crystal	space group	case	method	remark	result
one H2O molecule on free-standing monolayer h-BN with a six-atom hole (one ring) whose 6 rim atoms each carry one H	-	in its physisorption well	HSE06-D3(BJ) on r²SCAN+rVV10 geometries	-	computed E_g at Γ (72-atom periodic sheet) 5.58 eV
interstitial F in amorphous In-Ga oxide (In:Ga = 3:1)	-	at a site where it rests at charge -1 as a fluoride ion, with F bonded to In at 2.09 Å, In at 2.34 Å, In at 2.37 Å, Fermi level at the conduction band minimum, against ½F2	HSE06	a learned potential made the glass; not checked against measurements; one site in one model; includes a lasting rearrangement of the glass	defect formation energy E^f[X^q] for q = -1 -2.86 eV
freestanding ZrO2 membrane with (100) faces and 6 cation layers, derived from the antipolar orthorhombic Pbca polymorph	-	indexed on a 10.1 × 5.3 × 5.1 Å cell, with 2 × (O added as a peroxide) on each face per 27 Å² cell	r²SCAN on r²SCAN+rVV10 geometries	not checked against measurements	surface energy (mean of both faces, relative to the crystal and free O2 at 0 K) 2.09 J m⁻²; energy with respect to the bulk monoclinic (P21/c) phase and isolated O2 at 0 K 622.8 meV per cation; bulk energy of the parent phase with respect to monoclinic P21/c bulk 39.8 meV per cation; E_ads per O bound as peroxide (vs. bare film + O2, negative if favorable) 0.181 eV; magnitude of the vacuum-level step across the film 0.00 eV
wurtzite GaN	P63mc	Sr on Ga's site, net spin 1 μB at charge 0 and 0 μB at charge -1	r²SCAN	such barriers missed their lab check, and real ones can be far lower	classical activation energy for electron capture at charge 0, from the CC diagram 0.99 eV; E_b (Marcus), electron capture, q = 0 1.84 eV; non-radiative hole-capture barrier by Marcus theory, starting from charge state -1 0.00 eV
gas-phase dissociation BCpCl2⁺ → BCpCl⁺ + Cl	-	-	ωB97M-V//ωB97X-D3(BJ)	not checked against measurements	dissociation energy at 0 K 1.55 eV
anatase TiO2 supercell of 16 formula units with 1 Be and 2 Ta substituting for Ti	-	lowest arrangement found, stress-free, space group P1, the ideal anatase cell's axes a ≤ b	PBEsol	the same calculation in r2SCAN+rVV10 missed its lab check; the cell is polar, so this may be a frozen ferroelectric's response	soft-mode wavenumber along a 239 cm-1; wavenumber of the soft transverse optical phonon polarised along b 239 cm-1; soft TO mode frequency for E ∥ c 309 cm-1; soft-mode share of the a-axis lattice permittivity 0.11; Δε_soft/ε_ion along b 0.09; c-axis soft-mode contribution normalized to the c-axis ionic dielectric constant 0.17
NaSi6	Cmcm	r2SCAN structure, axes a < b < c	HSE06 + Boltzmann transport with a constant mean free path	not checked against measurements	three-axis-averaged transverse orbital Δρ/ρ(0) at Bℓ = 100 T nm (ℓ the mean free path) 0.84 %; three-axis-averaged transverse orbital Δρ/ρ(0) at Bℓ = 1000 T nm (ℓ the mean free path) 38 %; orbital contribution to the longitudinal magnetoresistance at Bλ = 100 T nm, averaged over x, y and z 0.46 %; orbital contribution to the longitudinal magnetoresistance at Bλ = 1000 T nm, averaged over x, y and z 21 %
SrZrO3 (perovskite)	-	(001) film at -3% biaxial strain, space group P21/m, pseudocubic axes a ≤ b, single domain at 0 K and fixed strain	r²SCAN+rVV10 with PBEsol's Born charges and ε∞	not checked against measurements	smallest eigenvalue of the static dielectric tensor 24.9; median eigenvalue of the static permittivity tensor ε_s 27.3; maximum static dielectric eigenvalue ε_max 58.7